LaY$_{2}$N$_{3}$ (lanthanum yttrium nitride) [P-3m1], C-for-N substitution (next to 3 La and 3 Y), 1 out of 12 by DFT (PBEsol) → substitution energy 4.10 eV
GeSi3O8 [Cmmm], neutral Si vacancy (site 1 of 2), 24-atom cell by r2SCAN meta-GGA → net spin moment of the cell 3.969 μB, largest spin moment on one atom 0.479 μB
BN (boron nitride), neutral N vacancy defect in a sheet, 32-atom supercell by r2SCAN meta-GGA → height between the outermost atoms 0.000 Å, mean outward shift of the defect site's first shell of neighbours -0.102 Å, largest shift of a host atom 0.102 Å
rocksalt cesium iodide, (001) surface plane, 3.8-Å-thick slab by DFT (PBEsol) → ionization potential 5.37 eV [expt.: CsI (Pm-3m): ionisation energy 6.45 eV (photoelectric threshold)]